First-principles data

DFT (r2SCAN) run on monoclinic Sc3Zr2TiN6 (C2/m) finished: visible transmittance T_vis at a film thickness of 10 nm = 84 %, width of the energy range where the principal components of Re ε differ in sign = 0.00 eV, mean interband ε″ (800–2500 nm) = 9.3
r²SCAN+rVV10 run on triclinic InPSe2S2 (P1) finished: stiffness matrix element C45 = -0.1 GPa, stiffness matrix element C46 = -1.3 GPa, stiffness matrix element C56 = 2.0 GPa
DFT (r2SCAN) run on orthorhombic SrMgZnAl2 (Imm2) finished: Sr 4d projected DOS at the Fermi level (states/eV per Sr atom) = 0.47, Zn 3d projected DOS at the Fermi level (states/eV per Zn atom) = 0.008, Al 3p projected DOS at the Fermi level (states/eV per Al atom) = 0.42
DFT (r2SCAN) run on monoclinic Ho4O4(BO3)Cl (P2_1/c) (remark: 4f levels left out) finished: E_above_hull = 0.0 meV/atom, calculated density = 7.61 g/cm^3
DFT (r2SCAN) run on hexagonal CsGa3(SeO3)2F6 (P6_3mc) finished: stiffness matrix element C11 = 125 GPa, stiffness matrix element C12 = 35.2 GPa, stiffness matrix element C13 = 15.4 GPa, stiffness matrix element C33 = 37.2 GPa, stiffness matrix element C44 = 16.4 GPa
DFT (r2SCAN) run on hexagonal Sc3AuAl3Si2 (P-62m) finished: unscreened Drude plasma frequency ħω_p = 3.32 eV, smallest principal Drude plasma energy ħω_p = 2.14 eV, lowest plasmon energy = 15.58 eV, opaque-surface solar absorptance α_sol = 46 %, visible transmittance T_vis at a film thickness of 10 nm = 19 %, width of the energy range where the principal components of Re ε differ in sign = 0.00 eV
DFT (r2SCAN) run on tetragonal Zr2PdZn2 (P4/mbm) finished: average volume per atom = 17.7 Å³ per atom
r²SCAN+rVV10 shifted to the HSE06 gap run on rhombohedral ThOBr (R-3m) finished: long-wavelength refractive index = 2.70, high-frequency dielectric constant = 7.27, n(589 nm) = 2.70, long-wavelength Δn = 0.262, birefringence at a wavelength of 589 nm = 1.477, direct-transition absorption onset at α = 1 × 10⁴ cm⁻¹ = 1.44 eV